DFT results

compound & case & theory & remark & result \\
\hline
Ir(acac)2(ad) + H(ad) → Ir(acac)(ad) + acacH(ad) on the (100) face of iridium & Hacac: acetylacetone (enol), acac: acetylacetonate & harmonic transition-state theory on RPBE//rev-vdW-DF2 & the saddle is only one stage's, and another may be higher; the barrier may be far too high, as the path may not begin at the reactant's lowest pose; DFT didn't follow the whole path; the saddle is mainly another motion than the bond's breaking & lg(k_f/s⁻¹) at 200 °C, site-normalised, unit coverages -8.9; lg(k_f/s⁻¹) at 300 °C, site-normalised, unit coverages -5.1; lg(k_f/s⁻¹) at 400 °C, site-normalised, unit coverages -2.5; lg(k_rev/s⁻¹) at 300 °C, site-normalised, unit coverages -4.5 \\
dissociation of SiBr2* into SiBr* and Br* on the Si-terminated NbSi2(10-12) surface precovered with 15.6 Si atoms/nm² & simulation cell of 1.53 nm² in the surface plane & harmonic transition-state theory on optB88-vdW//rev-vdW-DF2 & the same calculation in rev-vdW-DF2 missed its lab check on clean surfaces' barriers; the surface itself rearranges; an adsorbed state may be short-lived; the layer has a lower arrangement that the search missed; the layer is metastable & log10 of the rate constant of the forward reaction in s⁻¹ at 200 °C 12.3; log10 of the rate constant of the forward reaction in s⁻¹ at 300 °C 12.4; log10 of the rate constant of the forward reaction in s⁻¹ at 400 °C 12.4 \\
RuH(PF3)3(ads) → RuH(PF3)2(ads) + PF3(ads) on mixed-terminated (Al/Ru) RuAl(110) & - & harmonic transition-state theory on rev-vdW-DF2 & this method missed its lab check on barriers; an earlier saddle may be higher & log10 of the rate constant of the forward reaction in s⁻¹ at 200 °C 9.3; log10 of the rate constant of the forward reaction in s⁻¹ at 300 °C 9.8; log10 of the rate constant of the forward reaction in s⁻¹ at 400 °C 10.2; lg(k_rev/s⁻¹) at 300 °C, site-normalised, unit coverages 5.1 \\
CH3CH2I(ads) → C2H5(ads) + I(ads) on Ru(0001) at a CH2CHCH2 precoverage of 2.9 nm⁻² & simulation cell of 1.02 nm² in the surface plane & harmonic transition-state theory on RPBE//rev-vdW-DF2 & the program warned about an electronic state; the reactant is unbound in this method, so this means little & log10 of the rate constant of the forward reaction in s⁻¹ at 200 °C 10.0; log10 of the rate constant of the forward reaction in s⁻¹ at 300 °C 10.6; log10 of the rate constant of the forward reaction in s⁻¹ at 400 °C 11.0 \\
Co(CO)3(NO)* → Co(CO)2(NO)* + CO* step on a mixed Al/Co-terminated CoAl(110) slab carrying 4.4 co-adsorbed CH3 per nm² & simulation cell of 0.91 nm² in the surface plane & harmonic transition-state theory on rev-vdW-DF2 & this method missed its lab check on clean surfaces' barriers; the layer rearranges into a higher form than its reference, and a lower one may exist; the saddle has no imaginary mode on a rigid slab; may be too fast, as any rise to the separated fragments isn't counted; further bonds break past the saddle & log10 of the rate constant of the forward reaction in s⁻¹ at 200 °C 12.3; log10 of the rate constant of the forward reaction in s⁻¹ at 300 °C 12.3; log10 of the rate constant of the forward reaction in s⁻¹ at 400 °C 12.3 \\
reaction Rh(EtCp)(cod)* + O* → Rh(cyclo[CCH2CH2CHCHCH2CH2CH])(EtCp)* + OH* on Rh(211) & cod: 1,5-cyclooctadiene & harmonic transition-state theory on RPBE//rev-vdW-DF2 & an adsorbate's ring lies on the surface, and has nearly left its metal & lg(k_f/s⁻¹) at 200 °C, site-normalised, unit coverages 3.6; lg(k_f/s⁻¹) at 300 °C, site-normalised, unit coverages 5.3; lg(k_f/s⁻¹) at 400 °C, site-normalised, unit coverages 6.5; lg(k_rev/s⁻¹) at 300 °C, site-normalised, unit coverages -7.1 \\
reaction Hf(cyclo[CCHCHCHCH])Cp(NH)* → Hf(cyclo[CCHCHCHCH])(Cp)* + NH* on Hf/N-terminated HfN(100) & - & harmonic transition-state theory on RPBE//rev-vdW-DF2 & - & log10 of the rate constant of the forward reaction in s⁻¹ at 200 °C -11.6; log10 of the rate constant of the forward reaction in s⁻¹ at 300 °C -7.5; log10 of the rate constant of the forward reaction in s⁻¹ at 400 °C -4.6; lg(k_rev/s⁻¹) at 300 °C, site-normalised, unit coverages 5.8 \\
reaction MoCp(CO)2(NO)* → Mo(CO)2(NO)* + (Cp)* on Mo(111) & - & harmonic transition-state theory on r2SCAN+rVV10//rev-vdW-DF2 & the same calculation in rev-vdW-DF2 missed its lab check on barriers; an adsorbate's ring lies on the surface, and has nearly left its metal; it probably has a faster way to split & log10 of the rate constant of the forward reaction in s⁻¹ at 200 °C 5.5; log10 of the rate constant of the forward reaction in s⁻¹ at 300 °C 6.9; log10 of the rate constant of the forward reaction in s⁻¹ at 400 °C 8.0 \\